1. Pd(111) with 3.8 Cl per nm² on its terrace, etch step *PdCl + *Cl → PdCl2(g) (the Pd is an adatom, and takes Cl from the terrace), 1.05 nm² cell: r²SCAN+rVV10 (remark: r2SCAN+rVV10's magnetism here may be an artefact; the saddle may be that of another motion) Pd-Cl separation at the saddle point (bond formed in the reaction) 3.80 Å, length of the shortest of 3 scissile Pd-Cl bonds in the transition-state geometry 2.39 Å, Pd–Cl separation at the saddle point (longest of 3 bonds broken in the reaction) 2.96 Å, lower bound on the magnitude of the transition-state imaginary frequency 57 cm-1